With r2SCAN, we obtain for WPd12 [Im-3] a shear modulus of 52 GPa and a modulus of elasticity in tension of 142 GPa.
With r2SCAN, we obtain for aragonite (calcium carbonate) a shear modulus of 39 GPa and a modulus of elasticity in tension of 99 GPa. Experiment gives it a shear modulus of 38.5 GPa (aragonite, 298 K, Voigt-Reuss-Hill average) and a Young's modulus of 92.6 GPa (aragonite).
With r²SCAN+rVV10, we obtain for orthorhombic nickel monogermanide a shear modulus of 73 GPa and a modulus of elasticity in tension of 190 GPa.
Calculations on Ti4MgN5 [Immm] with r2SCAN yield a shear modulus of 200.9 GPa and a modulus of elasticity in tension of 482 GPa.
With r2SCAN, we obtain for Zn3SeS2 [Cc] a shear modulus of 34 GPa and a modulus of elasticity in tension of 88 GPa.
Calculations on NiGd2As2 [P6_3/mmc] with PBEsol yield a shear modulus of 51 GPa and a modulus of elasticity in tension of 130 GPa.
With r2SCAN, we obtain for lithium metaantimonate (LiSbO3) [R3c] a shear modulus of 111 GPa and a modulus of elasticity in tension of 268 GPa.
With r²SCAN+U, we obtain for Ti4FeMgO10 [Amm2] a shear modulus of 72 GPa and a modulus of elasticity in tension of 191 GPa.
With r²SCAN+U, we obtain for FeCuAg2O4 [P2/m] a shear modulus of 40 GPa and a modulus of elasticity in tension of 111 GPa.
Calculations on LaCa2N2 [R-3m] with PBEsol yield a shear modulus of 17 GPa and a modulus of elasticity in tension of 45 GPa.
Calculations on ZnMg2S3 [Cc] with r²SCAN+rVV10 yield a shear modulus of 24 GPa and a modulus of elasticity in tension of 64 GPa.
Calculations on Sc3Se3S [Cm] with r2SCAN yield a shear modulus of 44 GPa and a modulus of elasticity in tension of 107 GPa.
Calculations on MgMoF6 [R-3] with r²SCAN+U yield a shear modulus of 26 GPa and a modulus of elasticity in tension of 55 GPa.
With r²SCAN+rVV10, we obtain for K2MgTe2 [Ibam] a shear modulus of 8 GPa and a modulus of elasticity in tension of 21 GPa.
Calculations on Ir6HfY5 [Cmmm] with r2SCAN yield a shear modulus of 42 GPa and a modulus of elasticity in tension of 116 GPa.
Calculations on RhNaTe2 [P-3m1] with r²SCAN+rVV10 yield a shear modulus of 28 GPa and a modulus of elasticity in tension of 72 GPa.
With r²SCAN+U, we obtain for CaCr2O9P2 [Pnma] a shear modulus of 61 GPa and a modulus of elasticity in tension of 153 GPa.
Calculations on HgBiCs2I6 [P2_1/c] with r²SCAN+rVV10 yield a shear modulus of 5 GPa and a modulus of elasticity in tension of 14 GPa.
With r²SCAN+rVV10, we obtain for BeHg2Te3 [Cmc2_1] a shear modulus of 20 GPa and a modulus of elasticity in tension of 52 GPa.
With PBEsol, we obtain for DyB2C2 [P4/mbm] a shear modulus of 137 GPa and a modulus of elasticity in tension of 332 GPa.
Calculations on MgAc [Pm-3m] with r2SCAN yield a shear modulus of 21 GPa and a modulus of elasticity in tension of 51 GPa.
Calculations on Zn2Ni5Sb [I4/mmm] with r2SCAN yield a shear modulus of 70 GPa and a modulus of elasticity in tension of 186 GPa.
Calculations on columbite cobalt(II) niobate with r²SCAN+U yield a shear modulus of 71 GPa and a modulus of elasticity in tension of 185 GPa.
With r2SCAN, we obtain for agmantinite (SnMnAg2S4) a shear modulus of 14 GPa and a modulus of elasticity in tension of 40 GPa.